Simulation summary

| Formula | System | Theory | Remark | Result |
|---|---|---|---|---|
| free-standing HfO2 slab (parent phase: polar orthorhombic Pca21, orientation: (010), cation layers: 6) | polar axis c, 2×1 cell, bare | r2SCAN+rVV10 | the same calculation in HSE06 missed its lab check; the k-mesh can miss a band edge | bulk-referenced ionization potential on the side with the higher vacuum level 8.59 eV; depth of the bulk valence band maximum below the lower of the two surface vacuum levels 8.55 eV |
| free-standing (011) slab of monoclinic (P21/c) ZrO2 with 8 cation layers | at -3% biaxial strain, bare | HSE06 on r2SCAN+rVV10 geometries | not checked against measurements; the k-mesh can miss a band edge | mean IE of the two faces 7.97 eV; depth of the conduction band minimum below the vacuum level, averaged over both faces 2.60 eV; calculated band gap (counting any surface states) 5.37 eV |
| antipolar Pbca Hf0.5Zr0.5O2 (010) slab in vacuum (6 cation layers) | indexed on a 10.0 × 5.2 × 5.1 Å cell, Hf and Zr in alternate planes, bare | one-shot HSE06 on r2SCAN+rVV10 orbitals and geometries | not checked against measurements; the k-mesh can miss a band edge | depth of the valence band maximum below the higher of the two surface vacuum levels 9.08 eV; ionization energy (IE) on the side with the lower vacuum energy 8.18 eV; electron affinity χ on the side with the higher vacuum level 4.34 eV; lower-vacuum-level-side electron affinity 3.44 eV; calculated band gap (counting any surface states) 4.74 eV |